Computed values

amorphous InGaZnO4 of low density (5.53 g/cm³), O atom (bonded to 2 In, 1 Ga and 1 Zn; 3.62 Å from the defect) at interstitial H (charge +1; as a hydroxyl; nearest metals Zn at 2.5 Å, Ga at 2.7 Å, In at 2.8 Å, Zn at 2.9 Å and Zn at 3.0 Å)
functional: HSE06 on r2SCAN geometries
remark: such values missed their lab check; a learned potential made the glass
quadrupole coupling C_Q of ¹⁷O: 3.58 MHz